Calculated properties

We ran G0W0@r²SCAN (with r²SCAN's spin-orbit coupling added) on MoTeSe [P-3m1, no. 164] and found that its computed lowest direct energy gap at the G0W0 level including spin–orbit interaction is 1.47 eV and its computed ΔEg (direct minus fundamental, SOC-corrected G0W0) is 0.61 eV.
We ran G0W0@r²SCAN (with r²SCAN's spin-orbit coupling added) on CdZnTeS [R3m] and found that its computed lowest direct energy gap at the G0W0 level including spin–orbit interaction is 1.57 eV and its computed ΔEg (direct minus fundamental, SOC-corrected G0W0) is 0.00 eV.
We ran G0W0@r²SCAN (with r²SCAN's spin-orbit coupling added) on TiGeTe6 [C2/m, no. 12] and found that its computed lowest direct energy gap at the G0W0 level including spin–orbit interaction is 0.71 eV and its computed ΔEg (direct minus fundamental, SOC-corrected G0W0) is 0.12 eV.
When hexagonal La(OH)3 [P6_3/m, no. 176] is calculated with G0W0@r²SCAN (with r²SCAN's spin-orbit coupling added), the computed lowest direct energy gap at the G0W0 level including spin–orbit interaction is 6.49 eV and the computed ΔEg (direct minus fundamental, SOC-corrected G0W0) is 0.00 eV.
We ran G0W0@r²SCAN (with r²SCAN's spin-orbit coupling added) on YSc3O6 [P2_1/m, no. 11] and found that its computed lowest direct energy gap at the G0W0 level including spin–orbit interaction is 4.91 eV and its computed ΔEg (direct minus fundamental, SOC-corrected G0W0) is 0.00 eV.
We ran G0W0@r²SCAN (with r²SCAN's spin-orbit coupling added) on AgMg2AlTe4 [I-4, no. 82] and found that its computed lowest direct energy gap at the G0W0 level including spin–orbit interaction is 2.84 eV and its computed ΔEg (direct minus fundamental, SOC-corrected G0W0) is 0.00 eV.
We ran G0W0@r²SCAN (with r²SCAN's spin-orbit coupling added) on cristobalite-like GeSe2 [I-42d, no. 122] and found that its computed lowest direct energy gap at the G0W0 level including spin–orbit interaction is 2.92 eV and its computed ΔEg (direct minus fundamental, SOC-corrected G0W0) is 0.43 eV.
When Ga3AlP4 [I-42m, no. 121] is calculated with G0W0@r²SCAN (with r²SCAN's spin-orbit coupling added), the computed lowest direct energy gap at the G0W0 level including spin–orbit interaction is 2.47 eV and the computed ΔEg (direct minus fundamental, SOC-corrected G0W0) is 0.04 eV.
When Pb2HfZrO6 [R3, no. 146] is calculated with G0W0@r²SCAN (with r²SCAN's spin-orbit coupling added), the computed lowest direct energy gap at the G0W0 level including spin–orbit interaction is 4.22 eV and the computed ΔEg (direct minus fundamental, SOC-corrected G0W0) is 0.00 eV.
We ran G0W0@r²SCAN (with r²SCAN's spin-orbit coupling added) on InAl2N3 [Cmc21] and found that its computed lowest direct energy gap at the G0W0 level including spin–orbit interaction is 3.91 eV and its computed ΔEg (direct minus fundamental, SOC-corrected G0W0) is 0.00 eV.
We ran G0W0@r²SCAN (with r²SCAN's spin-orbit coupling added) on Bi2TiO5 [Cmc2_1, no. 36] and found that its computed lowest direct energy gap at the G0W0 level including spin–orbit interaction is 4.03 eV and its computed ΔEg (direct minus fundamental, SOC-corrected G0W0) is 0.02 eV.
We ran G0W0@r²SCAN (with r²SCAN's spin-orbit coupling added) on baddeleyite-type NbON [P2_1/c, no. 14] and found that its computed lowest direct energy gap at the G0W0 level including spin–orbit interaction is 2.66 eV and its computed ΔEg (direct minus fundamental, SOC-corrected G0W0) is 0.17 eV.
When Zr2SnO6 [P-31m] is calculated with G0W0@r²SCAN (with r²SCAN's spin-orbit coupling added), the computed lowest direct energy gap at the G0W0 level including spin–orbit interaction is 4.77 eV and the computed ΔEg (direct minus fundamental, SOC-corrected G0W0) is 0.41 eV.
When Mg2CdSeS2 [Cmc2_1, no. 36] is calculated with G0W0@r²SCAN (with r²SCAN's spin-orbit coupling added), the computed lowest direct energy gap at the G0W0 level including spin–orbit interaction is 4.07 eV and the computed ΔEg (direct minus fundamental, SOC-corrected G0W0) is 0.00 eV.
When LuO(OH) [P21/m] is calculated with G0W0@r²SCAN (with r²SCAN's spin-orbit coupling added), the computed lowest direct energy gap at the G0W0 level including spin–orbit interaction is 6.23 eV and the computed ΔEg (direct minus fundamental, SOC-corrected G0W0) is 0.05 eV.
When In3GaN4 [Cm, no. 8] is calculated with G0W0@r²SCAN (with r²SCAN's spin-orbit coupling added), the computed lowest direct energy gap at the G0W0 level including spin–orbit interaction is 0.82 eV and the computed ΔEg (direct minus fundamental, SOC-corrected G0W0) is 0.00 eV.